Calculations on an O atom (bonded to 2 In and 1 Ga; 3.20 Å from the defect) at an O vacancy (charge +2; the missing O was bonded to 1 Ga and 2 Zn; nearest metals Zn at 1.9 Å, Zn at 2.0 Å, Ga at 2.2 Å, Zn at 3.3 Å and Ga at 3.5 Å) in low-density a-InGaZnO₄ (ρ = 5.24 g/cm³) with HSE06 on r²SCAN geometries (remark: such values missed their lab check; a learned potential made the glass) yield a ¹⁷O quadrupole coupling C_Q (eQV_zz/h) of 5.52 MHz.